Task: estimate the optB88-vdW result for a two-dimensional crystal of CaSiTe3 [#160] (2-layer) (remark: doubtful).
Answer: work function Φ 4.94 eV

Task: estimate the PBE result for the (11-20) surface of Sr3Ba3K2 [#160] (d_slab = 7.1 Å).
Answer: work function Φ 2.36 eV